* Ca2Rh4Sn3Sb in C222, point defect Ga_Sn (4-fold site), substituted fraction x = 1/9: BEEF-vdW (remark: doubtful: it includes the strain energy of another functional's geometry) substitution energy E_sub -0.34 eV
* La2ScPt3Si4 in P-4m2, point defect Pt_Si⁰ (site 2 of 3), simulation box of 30 atoms: optB88-vdW electronic density of states near the Fermi level (within about 0.4 eV) 0.504 states/eV per atom
* Hf3Mn2Pd in P4/mmm: PBEsol+DMFT highest long-lived on-site d-electron moment in the paramagnetic (PM) phase 0.276 Bohr magnetons, largest equal-time local magnetic moment of any d shell 1.801 Bohr magnetons, quasiparticle mass enhancement 1.273
* KTlCl2 in R3m, (11-20) surface, 10.8 Å film: r2SCAN+SOC calculated smallest direct gap 3.958 eV
* Cs4RbCuSb2 in R-3m, point defect Cu_Sb⁰, 32-atom supercell, referenced to the pure elements: DFT (PBEsol) ΔEf 3.65 eV
* TaW3S7Se in Pm, neutral S vacancy (site 6 of 7), 24-atom cell, from the pure elements: rVV10 ΔEf 3.40 eV
* ScFe2GeC in Cmcm: SevenNet-l3i5 (machine-learned potential) G_VRH 47.57 GPa, VRH-averaged elastic modulus E 127.5 GPa, highest Γ-point phonon frequency of the simulation cell 996.8 cm⁻¹, Poisson's ratio (Hill) 0.340, speed of sound (longitudinal, polycrystalline) 5.617 km/s, polycrystalline transverse sound velocity 2.765 km/s
* ZrCoSi(010) surface in Pnma, 7.6 Å thick film: PET-OMat-S (machine-learned potential) specific surface energy 2.26 J/m²
* rock-salt SrO in Fm-3m, point defect Rb_Sr, substituted fraction x = 1/16: DFT (PBEsol) substitution energy E_sub 4.68 eV
* WRu3Al2 in P4/mmm: DFT (PBEsol) B0 246 GPa
* RuZnCd5 in Immm: DFT (r2SCAN) (remark: doubtful: the cell and its end members may not have kept one structure) energy of mixing ΔE_mix (reference states: RuZn6 and RuCd6, both in space group Fm-3m) 39.41 meV per atom
* ScV4Ru5(110) surface in P4/mmm, 8.5 Å thick film: HISS electronic density of states near the Fermi level (within about 0.2 eV) 0.453 states/eV per atom
* Rb3PtO4 in I4/mmm, neutral O vacancy, 32-atom cell: r2SCAN+rVV10 electronic density of states near the Fermi level (within about 0.4 eV) 0.752 states/eV per atom
* BaI2 in P31m, S substituting for I (4-fold site), 1 in 18: HSE06@PBE calculated largest spacing between adjacent energy levels near the Fermi level 2.158 eV, calculated energy gap between occupied and unoccupied states 1.610 eV, total magnetic moment per cell 1 Bohr magnetons, maximum local spin moment 0.312 Bohr magnetons
* Fe2Pt5Pd5 in C2/m: HSE12s electronic density of states near the Fermi level (within about 0.4 eV) 0.396 states/eV per atom, degree of spin polarisation around EF -40.64 %, maximum local spin moment 3.965 Bohr magnetons
* Zn8SeTe7 in P3m1, neutral Zn vacancy (site 3 of 8), 48-atom cell, from the pure elements: DFT (LDA) (remark: doubtful: it includes the strain energy of another functional's geometry) ΔEf 2.61 eV